Computed values

At the ωB97M-V//r2SCAN+rVV10 level, SiMe3Cl adsorbed on GaN(10-10), with one OH on each top Ga and one H on each top N (coverage 1.01 per nm², reacted: split into SiC3H10O (with OH from the surface, unbound) and Cl (on Ga), 1 Si-Cl bond opened) (remark: not checked against measurements; other products may be lower) shows a reactive adsorption energy from the gas (negative if exothermic) of -1.33 eV.

At the ωB97M-V//r2SCAN+rVV10 level, Si2Cl6 adsorbate on a bare m-HfO2(001) slab (coverage 0.95 per nm², reacted: split into Si2Cl4 (on O) and 2 × Cl (on Hf), 2 Si-Cl bonds opened) (remark: not checked against measurements; the surface is metastable, as it has a lower form; other products may be lower) shows a reactive adsorption energy from the gas (negative if exothermic) of -5.29 eV.

According to rev-vdW-DF2//r2SCAN+rVV10, SiMe3Cl adsorbed on fluorinated wurtzite ZnO(0001), with 5.6 bridging F per nm² (coverage 0.92 per nm², reacted: split into SiC3H9F (with F from the surface, unbound) and Cl (on Zn), 1 Si-Cl bond opened) (remark: not checked against measurements; the slab has an unscreened polarization field; other products may be lower) has a reactive adsorption energy from the gas (negative if exothermic) of -1.74 eV.

At the HSE06-D3//r2SCAN+rVV10 level, NH2 on unterminated Ge(111)-(2×2) adatom/rest-atom surface (coverage 0.60 per nm², reacted: its N on 2 Ge, inserted into a surface bond, and in the surface 1 Ge-Ge bond opened) (remark: the same calculation in r2SCAN+rVV10 missed its lab check; other products may be lower) shows a reactive adsorption energy from the gas (negative if exothermic) of -3.06 eV.

At the r2SCAN+rVV10 level, SiH3Cl adsorbate on a bare m-ZrO2(-111) slab (coverage 0.75 per nm², reacted: split into SiH3 (on O) and Cl (on Zr), 1 Si-Cl bond opened) (remark: not checked against measurements; other products may be lower) shows a reactive adsorption energy from the gas (negative if exothermic) of -2.32 eV.

According to rev-vdW-DF2, hexafluorobutadiene adsorbed on bare θ-TaN(0001), ending in Ta (coverage 1.12 per nm², reacted: split into C4F3 (on Ta) and 3 × F (on Ta), 3 C-F bonds opened) (remark: the same calculation in r2SCAN+rVV10 missed its lab check; the surface is metastable, as it has a lower form; other products may be lower) has a reactive adsorption energy from the gas (negative if exothermic) of -13.03 eV.